{"compound": "As2Se3 glass", "system": "one He atom, at rest in the deepest energy well of a single cell, centered 3.27 Å from the closest atom of the undisturbed matrix, with a closest contact of 3.38 Å between He and Se", "method": "r2SCAN+rVV10", "remark": "a learned potential made the glass", "net Bader charge of the helium atom [e]": -0.02, "maximum atomic displacement of the glass [angstrom]": 0.13, "host strain energy [eV]": 0.00}
{"compound": "trinickel aluminide (Ni3Al)", "space_group": "Pm-3m", "system": "He interstitial (He(i)), most favorable position, He 6-fold coordinated by Ni", "method": "r²SCAN", "remark": "run without spin, though r2SCAN would give the crystal moments", "He Bader charge [e]": -0.13, "helium atomic volume V from Bader partitioning [Å3]": 3.2}
{"compound": "cobalt disilicide (CoSi2)", "space_group": "Fm-3m", "system": "helium trapped by the silicon vacancy, He with 7 Si and 6 Co neighbors", "method": "r²SCAN", "He Bader charge [e]": -0.12, "helium atomic volume V from Bader partitioning [Å3]": 4.3}
{"compound": "In2O3 glass", "system": "one He atom, at one cell's bottleneck, in a ring of 4 In and 4 O atoms, centred 1.68 Å from the nearest atom of the undisturbed glass, closest contact He to O 2.03 Å, at the transition state", "method": "r2SCAN+rVV10", "remark": "a learned potential made the glass; a lower path may be missing", "net Bader charge of the helium atom [e]": -0.05, "maximum atomic displacement of the glass [angstrom]": 0.58, "host strain energy [eV]": 0.51}
{"compound": "Ni2Al3", "space_group": "P-3m1", "system": "He trapped at a vacancy of Ni, He next to 8 Al and 5 Ni", "method": "r²SCAN", "He Bader charge [e]": -0.14, "helium atomic volume V from Bader partitioning [Å3]": 5.4}